First-principles data

Formula	Space group	Method	Directionally averaged Drude plasma energy [eV]
NaHf3S6	C2/m, no. 12	r2SCAN+rVV10, from the Fermi surface	2.76